Computed values

amorphous oxide with a metal composition of In:Ga:Zn = 4:1:1, O atom (of a hydroxyl; neighbours In at 2.14 Å (which has 5 O), Zn at 2.21 Å (4 O), In at 2.27 Å (6 O); H at 0.984 Å; 0.98 Å from the defect) at interstitial H (charge -1; as a hydroxyl; nearest metals In at 2.4 Å, Ga at 2.5 Å, In at 2.5 Å, In at 2.6 Å and Zn at 2.7 Å) by r2SCAN meta-GGA (remark: not checked against measurements; a learned potential made the glass; it may ionize in a larger cell; metals trap two of the electrons, and in HSE06 such forms are almost never as stable as charge +1; includes a lasting rearrangement of the glass; without the cell's charged background, about 0.2 eV higher per unit of positive charge; with the core hole its sign may differ) -> O 1s BE shift (initial state only) vs. mean O BE of the defect-free film 1.31 eV, initial-state chemical shift of the O 1s XPS binding energy from the same atom's defect-free value 1.16 eV
β-Ga2O3 (C2/m, no. 12), tungsten dopant on a gallium site (W_Ga), charge +1, spin 1, on the Ga site with 6 O at a mean 2.00 Å, about C1 symmetry, nucleus: W with 6 O at 1.95 to 2.11 Å, part of the defect and with the most spin by DD-PBE0 on HSE06 geometries (remark: transition-metal guests' couplings missed their lab check; the orbital term is left out, and may be large; the isotropic part lacks core polarization) -> anisotropic ¹⁸³W hyperfine coupling constant b (A∥ = a + 2b) 17.2 MHz
clean m-HfO2(-111), I atom (in I3Si; bonded to Si, and to Hf of the surface; one of 2 alike) of reacted SiI4 (split into I3Si (on Hf and O) and I (on Hf)), adsorbate coverage of 0.76 per nm² by HSE06 ΔSCF on r²SCAN+rVV10 geometries (remark: its lab check passed, but had no case like this; other products may be lower) -> binding energy E_b of the iodine 3d5/2 level with respect to the vacuum level of the surface without adsorbates (calibrated to one measured line) 626.00 eV
wurtzite GaN, iron-oxygen pair (Fe_Ga–O_N), charge +1, spin 5/2, about Cs symmetry, nucleus: N with 1 Fe at 1.94 Å and 3 Ga at 1.95 to 1.96 Å, 1.94 Å from the atom with the most spin by HSE06 hybrid DFT -> isotropic ¹⁴N hfcc 4.93 MHz, ¹⁴N anisotropic hyperfine constant b (A∥ = a + 2b) 0.97 MHz, quadrupolar coupling constant C_Q for nitrogen-14 -0.61 MHz, electric field gradient asymmetry parameter 0.22, site spin magnetisation (Voronoi-cell integration) 0.183 electrons, site-projected net spin of s character (PAW sphere) 0.010 electrons